Within r²SCAN, MgV4GaC2 in P-6m2 is found to have a density of electronic states g(E) within roughly 0.2 eV on either side of the Fermi level of 0.544 states/eV per atom.
Cu2P (111) in Fm-3m (thickness t = 6.2 Å) was studied in GGA-PBEsol, where its density of electronic states g(E) within roughly 0.2 eV on either side of the Fermi level equals 0.818 states/eV per atom.
Within DFT-LDA, Nb2Si (101) in I4/mcm (thickness t = 7.8 Å) is found to have a density of electronic states g(E) within roughly 0.2 eV on either side of the Fermi level of 0.921 states/eV per atom.
Ag2CuSnSe4 in I-4 was studied in GAM, where its density of electronic states g(E) within roughly 0.2 eV on either side of the Fermi level equals 0.676 states/eV per atom.